Calculated properties

[r²SCAN+rVV10] a free-standing (110) film of 5 cation layers cut from cubic (Fm-3m) ZrO2, bare, held to its symmetry (remark: not checked against measurements; keeps its phase only while its symmetry is held; the k-mesh can miss a band edge): electron affinity (from the bulk band edge, mean of both faces) = 1.75 eV
[HSE06 on r²SCAN+rVV10 geometries] a free-standing (010) film of 6 cation layers cut from polar orthorhombic (Pca21) Hf0.5Zr0.5O2, polar axis c, Hf and Zr in alternate planes, with 1 × (O replaced by NH) on each face per 27 Å² cell (remark: not checked against measurements; sensitive to the arrangement of H; the k-mesh can miss a band edge): electron affinity (from the bulk band edge, face with the higher vacuum level) = 1.92 eV, electron affinity (from the bulk band edge, face with the lower vacuum level) = 1.89 eV
[HSE06 on r²SCAN+rVV10 geometries] Pca2_1 HfO2 (101) slab in vacuum (8 cation layers), polarization axis c, +3% applied biaxial strain, 1 OH⁻ bound to the positively poled surface and as many H⁺ to the negatively poled one per 39 Å² cell (remark: not checked against measurements; sensitive to the arrangement of H; the k-mesh can miss a band edge): electron affinity (from the bulk band edge, polarization's positive face) = 2.52 eV, electron affinity (from the bulk band edge, polarization's negative face) = 0.56 eV
[one-shot HSE06 on r²SCAN+rVV10 orbitals and geometries] anatase TiO2 (100) (bulk I41/amd, free-standing slab, 7 cation layers), no adsorbates (remark: not checked against measurements; one-shot gaps come out too wide in this compound; the k-mesh can miss a band edge): electron affinity (mean of both faces) = 3.88 eV, calculated band gap (counting any surface states) = 4.2 eV